Simulation summary

formula, space group, system, observed, method, result
RbAlSiO4, P63, -, RbAlSiO4 (Pna21): density = 3.14 g/cm³, DFT-PBE, lattice constant a 5.338 Å; lattice constant c 8.896 Å; density 3.094 g/cm³; mean distance to the nearest neighbour 1.861 Å
Pb2STe, C2/m, R-3m configuration, -, DFT-PBEsol, lattice constant a 7.557 Å; lattice constant b 13.09 Å; lattice constant c 7.548 Å; density 8.125 g/cm³; mean distance to the nearest neighbour 3.034 Å
TaNBr, P3m1, under 3 GPa, -, PBE+D3(BJ), lattice constant a 3.232 Å; lattice constant c 21.68 Å; density 9.304 g/cm³; mean distance to the nearest neighbour 2.261 Å; shortest distance from N to its first shell of neighbours 1.718 Å; longest distance from N to its first shell of neighbours 2.062 Å
Fe2CoNi, Pmm2, -, -, DFT-PBEsol, lattice constant a 3.487 Å; lattice constant b 4.951 Å; lattice constant c 7.457 Å; density 8.874 g/cm³; mean distance to the nearest neighbour 2.467 Å; shortest distance from Ni to its first shell of neighbours 2.470 Å